Q: What does DFT-r2SCAN give for a random alloy of Fe0.25Al0.75Pt3 (Pm-3m)?
A: The mean nearest neighbour distances (Fe–Pt) is 2.75 Å and the mean nearest neighbour distances (Al–Pt) is 2.75 Å.

Q: What does r²SCAN+U give for a random alloy of BaMo0.75Zr0.25O3 (P4/mmm)?
A: The mean nearest neighbour distances (Mo–O) is 2.05 Å and the mean nearest neighbour distances (Zr–O) is 2.09 Å.

Q: What does DFT-r2SCAN give for a random alloy of Lu0.5Gd0.5TaO4 (P2/c)?
A: The mean nearest neighbour distances (Lu–O) is 2.35 Å and the mean nearest neighbour distances (Gd–O) is 2.40 Å.

Task: estimate the DFT-r2SCAN result for a random alloy of YMgZn0.238Al0.762 (P-62m).
Answer: mean nearest neighbour distances (Y–Zn) 3.12 Å, mean nearest neighbour distances (Y–Al) 3.15 Å, mean nearest neighbour distances (Mg–Zn) 2.83 Å and mean nearest neighbour distances (Mg–Al) 2.87 Å

Q: What does DFT-r2SCAN give for a random solid solution of Gd1.25Lu0.75O3 (Ia-3)?
A: The mean nearest neighbour distances (Lu–O) is 2.25 Å and the mean nearest neighbour distances (Gd–O) is 2.32 Å.